First-principles data

Calculations on the reaction MoO2Cl2* + H* → MoO2Cl* + HCl* on Mo(321) precovered with 10.8 H per nm² (1.11 nm² cell) with r2SCAN+rVV10//rev-vdW-DF2 (remark: the same calculation in rev-vdW-DF2 missed its lab check on clean surfaces' barriers; the layer rearranges into a higher form than its reference, and a lower one may exist; only an estimate, as no saddle converged; the clean surface's value is doubtful) yield a change in transition-state energy from the clean surface, with both energies relative to the gas of 1.53 eV.

Calculations on migration of the H interstitial in 4H-silicon carbide (path: the lowest for long-range travel within one plane, charge +1) with GGA-PBEsol (remark: a rival form or path lies close; not checked against measurements) yield a lowest principal component of the activation elastic dipole tensor, transition state minus the orientation average of the ground state (positive if the crystal expands) of -5.4 eV, a middle eigenvalue of ΔP = P_saddle − ⟨P_ground state⟩, with ⟨ ⟩ the average over orientations (positive for lattice expansion) of 0.2 eV and a largest principal value of the saddle-point elastic dipole tensor relative to the orientationally averaged ground-state dipole tensor (positive for lattice expansion) of 2.2 eV.